With RPBE, we obtain for a single Ni adatom on one layer of pseudomorphic Ni on Co(0001) (remark: the added element's arrangement is assumed) an adatom–Ni bond length (shortest) at the most stable site of 2.34 angstrom, a vertical distance above the outermost atom of the clean surface, at the minimum-energy site of 1.82 angstrom, a Bader charge in the ground-state adsorption site of 0.04 e, an absolute Hirshfeld spin moment of the adatom at its most stable site of 0.87 μ_B and a hcp−fcc hollow-site energy difference of -0.033 eV. Calculations on a single Ir adatom on bare NiAl(110) with r2SCAN+rVV10 yield an adatom–Ni bond length (shortest) at the most stable site of 2.34 angstrom, a vertical distance above the outermost atom of the clean surface, at the minimum-energy site of 1.42 angstrom, a Bader charge in the ground-state adsorption site of -1.39 e and an absolute Hirshfeld spin moment of the adatom at its most stable site of 0.70 μ_B. With RPBE, we obtain for a single Ru adatom on Ni(100) a shortest distance to an Ni atom at the transition state of the lowest-barrier hop of 2.27 angstrom, a z_TS − z_top(clean) for the lowest-barrier hop of 1.74 angstrom, a Bader partial charge at the lowest-barrier hop's transition state of 0.05 e and an absolute Hirshfeld spin moment of the adatom at the saddle point of the easiest hop of 2.47 μ_B. With GGA-PBEsol, we obtain for one Ru atom adsorbed on two Ni monolayers grown pseudomorphically on Cu(100) (remark: the added element's arrangement is assumed) an adatom–Ni bond length (shortest) at the most stable site of 2.34 angstrom, a vertical distance above the outermost atom of the clean surface, at the minimum-energy site of 1.48 angstrom, a Bader charge in the ground-state adsorption site of -0.02 e and an absolute Hirshfeld spin moment of the adatom at its most stable site of 1.95 μ_B.